First-principles data

formula; symmetry; system; method; result
FeTa4Ge; P4/nbm; -; r2SCAN meta-GGA; volume per atom 16.3 Å³ per atom
Al3TiY2; R-3m; -; DFT (PBEsol); volume per atom 20.4 Å³ per atom
chalcopyrite BeGeP2; -; -; a thermal average over PBEsol's bands (fitted to HSE06's, with spin-orbit coupling); hole conductivity effective mass (HSE06 bands) 0.428 m0
Cu2SrSi2; I4/mmm; (101) slab; DFT (PBEsol); work function φ 2.45 eV